First-principles data

[r2SCAN+rVV10] anti-Ruddlesden-Popper Sr4P2O: average volume per atom = 26.1 A^3/atom
[r²SCAN] ScInSn (Cmcm): number of electrons in occupied 5s states per Sn atom = 1.4, centre of gravity of the occupied Sn 5s states with respect to the Fermi energy = -7.33 eV, number of electrons in occupied 5p states per Sn atom = 2.9, centre of gravity of the occupied Sn 5p states with respect to the Fermi energy = -2.76 eV
[r²SCAN] LiTlSrF6 (P312): electron band mass = 0.87 m0
[r2SCAN+rVV10] H2BOF3 (P21/c): dE_g/dP = 188 meV/GPa, calculated band gap volume deformation potential = -3.04 eV, calculated aV (lowest direct gap) = -3.04 eV, bulk modulus under hydrostatic loading = 16.1 GPa
[r2SCAN+rVV10] C10H17N5O5 (P21): average volume per atom = 8.6 A^3/atom
[r²SCAN] La6CuZn5 (Immm): PDOS(EF) of lanthanum 5d orbitals per eV per atom of La = 1.39, PDOS(EF) of lanthanum 4f orbitals per eV per atom of La = 0.12, PDOS(EF) of copper 3d orbitals per eV per atom of Cu = 0.19, PDOS(EF) of zinc 3d orbitals per eV per atom of Zn = 0.020
[r²SCAN] BaCa2Si3O9 (P-1): mean Bader charge on barium atoms = 1.65 e, mean Bader charge on calcium atoms = 1.65 e, mean Bader charge on silicon atoms = 3.30 e, mean Bader charge on oxygen atoms = -1.65 e
[r²SCAN] Ti4MnPd (P4/mmm): CIE 1976 lightness = 79, CIELAB a* (+ red, − green) = 0.00, b* (CIELAB color) = 5, CIELAB chroma = 5